First-principles data

Task: estimate the PET-MAD-S 1.6+D3(BJ) (machine-learned potential) result for Be2TeSe (P-4m2).
Answer: volume 19.5 Å³/atom

Q: What does PET-MAD-S 1.6 (machine-learned potential) give for In<sub>2</sub>NAs (#160)?
A: The volume is 21.4 Å³/atom.

Task: estimate the PET-OMat-S (machine-learned potential) result for HfWN2 (P-6m2).
Answer: volume 11.0 Å³/atom

Q: What does DFT-PBEsol give for CoCu (#187)?
A: The volume is 10.9 Å³/atom.